DFT results

formula	space group	case	theory	remark	result
CaNi2O4	Pnma	-	r2SCAN, harmonic	-	lowest Γ-point optical phonon frequency (r2SCAN, negative if imaginary) 83 cm-1; highest zone-centre mode frequency from r²SCAN, neglecting LO–TO splitting 596 cm-1; lowest cell-doubling phonon frequency (r2SCAN, negative if imaginary) 50 cm-1; frequency of the leading phonon instability in r²SCAN (negative, 0 if no mode is unstable) 0 cm-1; r²SCAN maximum phonon frequency ω_max 596 cm-1; centre of gravity of the r²SCAN vibrational density of states 340 cm-1
GaAl3S6	P1	-	r²SCAN	-	crystallographic density Dx 2.60 g/cm^3; E_hull (compound itself excluded from the hull) 5 meV atom⁻¹; atomisation energy per atom 4.27 eV/atom
SrZnGaSi5As2	P-3m1	-	r²SCAN	-	atomic volume 22 A^3/atom
Rb2PtAs2	Cmcm	-	r2SCAN+rVV10	without LO-TO splitting	highest phonon wavenumber at q = 0 (without LO–TO splitting) 291 cm-1
Sr2Sn2V4WMoO22	P1	start: r²SCAN	GW (G0W0@r2SCAN)	-	calculated Eg 4.5 eV
ZnSiCO	R3m	-	r²SCAN	-	bulk elastic modulus 186 GPa
YHf2N2	R-3m	-	r²SCAN	-	atomic volume 15 A^3/atom
K18Pr16Se3S32	P2	gap: own, wavelength: 589, thickness: 500	r2SCAN+rVV10 with independent particles and r2SCAN+rVV10's gap, at long wavelengths	-	n(0) (IPA) 2.29; zero-frequency birefringence at the independent-particle level 0.230